Computed values

a free-standing (100) slab of polar orthorhombic (Pca21) HfO$_2$ with 6 cation layers (polar axis c, 1×2 cell, bare, doped with 1 Zr for Hf per 51 Å² cell, dopants in the second cation layer) was studied in r2SCAN+rVV10 (remark: not checked against measurements; the k-mesh can miss a band edge), where its depth of the valence band maximum below the vacuum level of the face near the dopants equals 7.63 eV, its ionization energy (IE) on the side opposite the dopants equals 7.67 eV, its dopant-side electron affinity equals 3.37 eV, its electron affinity (EA) at the face farther from the dopants equals 3.40 eV and its calculated band gap (counting any surface states) equals 4.27 eV.

Within one-shot HSE06 on r2SCAN+rVV10 orbitals and geometries, a c-HfO$_2$ (100) slab in vacuum (Fm-3m, 6 cation layers) (with 2 H2O taken up on each face per 25 Å² cell) (remark: not checked against measurements; the film left that phase as it relaxed, and what it became depends on the search; sensitive to the arrangement of H; the k-mesh can miss a band edge) is found to have a surface ionization potential on the side where the vacuum level lies higher of 7.37 eV and an ionization energy (IE) on the side with the lower vacuum energy of 6.15 eV.